First-principles data

Formula & Symmetry & Case & Theory & Result \\
\hline
rhombohedral perovskite lanthanum aluminate & - & substitutional boron impurity at the lanthanum site & HSE06 & distance from the B atom to its nearest neighbour, O (charge +1) 1.37 Å; displacement of the B atom from the lattice site (charge +1) 1.57 Å; distance from the B atom to its nearest neighbour, O (charge 0) 1.37 Å; displacement of the B atom from the lattice site (charge 0) 1.56 Å; distance from the B atom to its nearest neighbour, O (charge -2) 1.33 Å; displacement of the B atom from the lattice site (charge -2) 0.78 Å \\
B-niobium pentoxide & - & substitutional boron impurity at the niobium site & r2SCAN & distance from the B atom to its nearest neighbour, O (charge +3) 1.37 Å; displacement of the B atom from the lattice site (charge +3) 1.48 Å; distance from the B atom to its nearest neighbour, O (charge +2) 1.38 Å; displacement of the B atom from the lattice site (charge +2) 1.48 Å; distance from the B atom to its nearest neighbour, O (charge -2) 1.35 Å; displacement of the B atom from the lattice site (charge -2) 1.13 Å \\
orthorhombic ordered Mg0.5Zn0.5O & #26 & boron interstitial defect, an ordered alloy & r2SCAN & distance from the B atom to its nearest neighbour, O (charge +3) 1.39 Å; distance from the B atom to its nearest neighbour, O (charge +1) 1.36 Å \\
Zn2SnO4 & P4122 & B on Sn's site & HSE06 & distance from the B atom to its nearest neighbour, O (charge 0) 1.38 Å; displacement of the B atom from the lattice site (charge 0) 1.10 Å; distance from the B atom to its nearest neighbour, O (charge -1) 1.37 Å; displacement of the B atom from the lattice site (charge -1) 1.09 Å \\